DFT results

formula & symmetry & functional & calculated band gap [eV] \\
\hline
HCdOCl & P6$_3$mc & HSE06@PBE & 3.90 \\